First-principles data

At the HISS level, O vacancy with 2 added H atoms near the amorphous ZrO2/amorphous Al2O3 interface (0.1 Å into the a-Al2O3 from interface 1) (remark: one site in one model; the passivant doesn't stay bonded at the defect; includes a wider rearrangement of the stack; the same calculation in HSE06 missed its lab check) shows a (+4/+2) charge transition level above the VBM of amorphous ZrO2 of 3.76 eV.